Computed values

Task: estimate the transition-state theory on r²SCAN+rVV10 result for the reaction Ru(EtCp)* + H2 → RuH(EtCp)* + H* (with that H on an atom that held the fragment) on AlN(0001), with NH2 on three in four of the top Al atoms and NH3 on the rest, carrying the product of N-H* + Ru(EtCp)(NC4H4) → N-Ru(EtCp)* + pyrrole (lateral cell area 1.00 nm², under 10 Pa of gas) (remark: not checked against measurements; the polar slab has an unscreened field; the precursor's own reaction is doubtful; the product can fall back, so it assumes a further step that takes 1 s).
Answer: log10 of the net rate per site in s⁻¹ at 150 °C, ignoring competing reactions -10.8, log10 of the net rate per site in s⁻¹ at 250 °C, ignoring competing reactions -10.9, log10 of the net rate per site in s⁻¹ at 350 °C, ignoring competing reactions -10.9 and log10 of the net rate per site in s⁻¹ at 450 °C, ignoring competing reactions -10.9

Task: estimate the transition-state theory on optB88-vdW//r²SCAN+rVV10 result for the reaction Ru(tmm)(CO)3 → Ru(tmm)(CO)2* + CO* (Ru(tmm)(CO)3 = tricarbonyl(trimethylenemethane)ruthenium) at a full inhibitor layer of aniline (bound by aniline → C6H6N* + ½ H2; 3.9 per nm²) on bare Cu(100) surface (lateral cell area 1.01 nm², under 10 Pa of gas) (remark: not checked against measurements; a surface atom is drawn up, over an unknown barrier; from a constrained structure, not a true saddle; the product can fall back, so it assumes a further step that takes 1 s; with estimated vibrations).
Answer: log10 of the net rate per site in s⁻¹ at 150 °C, ignoring competing reactions -31.5, log10 of the net rate per site in s⁻¹ at 250 °C, ignoring competing reactions -27.9 and log10 of the net rate per site in s⁻¹ at 350 °C, ignoring competing reactions -25.5

Q: What does transition-state theory on rev-vdW-DF2//r²SCAN+rVV10 give for the reaction MoCl5 → MoCl4* + Cl* at a full inhibitor layer of octylphosphonic acid (bound by OctPO3H2 → PC8H18O3* + ½ H2; 5.0 per nm²) on TiN(100) (clean surface) (lateral cell area 1.78 nm², under 10 Pa of gas) (remark: not checked against measurements; a product has no bond to the surface, and might desorb; an unconfirmed saddle; the adsorbed precursor is ionized, so this holds only at about one per cell; the product can fall back, so it assumes a further step that takes 1 s; with estimated vibrations)?
A: The log10 of the net rate per site in s⁻¹ at 250 °C, ignoring competing reactions is -7.5, the log10 of the net rate per site in s⁻¹ at 400 °C, ignoring competing reactions is -6.4 and the log10 of the net rate per site in s⁻¹ at 550 °C, ignoring competing reactions is -7.3.

Q: What does r²SCAN+rVV10 give for the reaction Hf(MeCp)2Me(OMe) → C14H19HfO* + H* (by C-H scission; Hf(MeCp)2Me(OMe) = methoxo(methyl)bis(methylcyclopentadienyl)hafnium) on NiAl(110) (clean surface) (surface cell area 0.92 nm²)?
A: The transition-state Bader charge of the reacting Ni atom is -1.20 e, the transition-state Bader charge of the reacting Al atom is 1.84 e, the transition-state Bader charge of the reacting C atom is 0.28 e and the transition-state Bader charge of the reacting H atom is -0.18 e.

Task: estimate the r²SCAN+rVV10 result for MoO2Cl2 adsorbed on a full inhibitor layer of aniline (bound by aniline → C6H6N* + H*; 1.7 per nm²) on amorphous HfO$_2$ with no terminating surface groups (surface cell area 1.19 nm²) (remark: not checked against measurements; one patch of a glass that a learned potential made).
Answer: E$_{ads}$ of the molecule (negative = bound) -1.64 eV

Task: estimate the transition-state theory on optB88-vdW//r²SCAN+rVV10 result for the reaction Ru(acac)3 → Ru(acac)2* + acac* (Ru(acac)3 = tris(acetylacetonato)ruthenium) on bare cubic TaN(100), distorted (1.54 nm² cell, gas at 10 Pa) (remark: r2SCAN+rVV10 missed its lab check on sticking probabilities; crowded by its periodic images; from a constrained structure, not a true saddle; its electronic state is in doubt; the adsorbed molecule has a nearly broken bond; the ideal slab's distortion is peculiar to this cell; with estimated vibrations).
Answer: Arrhenius activation energy for reaction from the adsorbed state (250 °C) 0.56 eV and log10 of the rate constant from the adsorbed state in s⁻¹ at 250 °C 6.6

Q: What does r²SCAN+rVV10 give for HfCl4 adsorbed on a full inhibitor layer of 1-octanethiol (bound by OctSH → C8H17S* + ½ H2; 5.7 per nm²), less one molecule per cell, on bare Ru(0001) surface (surface cell area 1.57 nm²) (remark: it binds more strongly between the inhibitors; the reference layer relaxed to a lower form)?
A: The shortest Hf–H distance between the molecule and an inhibitor (Hf in the molecule, H in the inhibitor) is 3.04 Å, the precursor Hf height above the top non-hydrogen atom of the undisturbed layer is 3.0 Å and the net Bader charge of the adsorbed molecule is -0.05 e.

Task: estimate the transition-state theory on optB88-vdW//r²SCAN+rVV10 result for the reaction Mo(NtBu)2(NMe2)2 → MoC12H30N4(H)* (in which the surface's Si-H bond parts, with what it took from the surface in brackets; Mo(NtBu)2(NMe2)2 = bis(tert-butylimido)bis(dimethylamido)molybdenum) on Si(100)-2×1:H, with a single H on every dimer atom (lateral cell area 2.36 nm², under 10 Pa of gas) (remark: r2SCAN+rVV10 missed its lab check on sticking probabilities; from a constrained structure, not a true saddle; with estimated vibrations).
Answer: log10 of the rate constant from the adsorbed state in s⁻¹ at 250 °C 9.1